First-principles data

| compound | symmetry | method | result |
|---|---|---|---|
| SnBa₂SbO₆ | Fm3̄m, cubic | r²SCAN | volume 15 Å3/atom |
| BaY2Te3 | P-3m1 | r²SCAN+rVV10 | formation energy -1.7 eV/atom |
| Ni₃CoSi₈ | Pm3̄m, cubic | r²SCAN | volume 13 Å3/atom |
| K₂V₄O₁₃Se | P1, triclinic | HSE06, on the structure from r²SCAN, of the electrons alone, at long wavelengths | birefringence Δn calculated with HSE06 0.422; index of refraction calculated with HSE06 1.830 |